TASK on r²SCAN+rVV10 geometries gives HfS₂(P-3m1):N_S 1.04%, 3.1×10²⁰ cm⁻³ (periodically doped bulk layered solid, neutral dopants, cell held at the pristine r2SCAN+rVV10 size and shape, no spin-orbit interaction) (remark: not checked against measurements) a number of free holes per dopant of 1.
LAK on r²SCAN+rVV10 geometries predicts that 2H-MoTe2 (P63/mmc) with Sb on 1% of the Te sites (2.6×10²⁰ cm⁻³) (bulk layered crystal, periodic array of neutral dopants, at the undoped r2SCAN+rVV10 lattice, no spin-orbit coupling) (remark: not checked against measurements) has a number of free holes per dopant of 1.
TASK on r²SCAN geometries gives InSb (F-43m) with Zn on 1.56% of the In sites (2.3×10²⁰ cm⁻³) (periodic array of neutral dopants, at the undoped r2SCAN+rVV10 lattice, no spin-orbit coupling) (remark: not checked against measurements) a number of free holes per dopant of 1.
LAK on r²SCAN geometries predicts that Ge (Fd-3m) with Zn on 1.56% of the Ge sites (6.8×10²⁰ cm⁻³) (periodic array of neutral dopants, at the undoped r2SCAN lattice, no spin-orbit coupling, conduction band edge taken at L) (remark: not checked against measurements) has a number of free holes per dopant of 2.
LAK on r²SCAN geometries predicts that SiGe (F-43m) with Cd on 6.25% of the Ge sites (1.5×10²¹ cm⁻³) (ordered alloy, periodic array of neutral dopants, at the undoped r2SCAN lattice, no spin-orbit coupling) (remark: not checked against measurements) has a number of free holes per dopant of 2.
DFT (r2SCAN) gives BP (F-43m) with a substitutional silicon concentration of 2.7×10²¹ cm⁻³ (6.25% of the phosphorus sublattice) (regularly spaced neutral dopants, constrained to the pristine r2SCAN cell, no SO coupling) (remark: not checked against measurements) a number of free holes per dopant of 1.
TASK on r²SCAN geometries gives BP (space group F-43m) doped with 6.7×10²⁰ cm⁻³ C occupying 1.56% of the P sublattice (regularly spaced neutral dopants, constrained to the pristine r2SCAN cell, no SO coupling) (remark: not checked against measurements) a number of free holes per dopant of 1.
TASK on r²SCAN geometries gives BAs (space group F-43m) doped with 5.7×10²⁰ cm⁻³ Ge occupying 1.56% of the As sublattice (regularly spaced neutral dopants, constrained to the pristine r2SCAN cell, no SO coupling) (remark: not checked against measurements) a number of free holes per dopant of 1.
TASK on r²SCAN geometries gives InSb (space group F-43m) doped with 2.3×10²⁰ cm⁻³ Si occupying 1.56% of the Sb sublattice (ordered neutral dopants, r2SCAN+rVV10 lattice parameters of the pristine host, spin-orbit coupling neglected) (remark: not checked against measurements) a number of free holes per dopant of 1.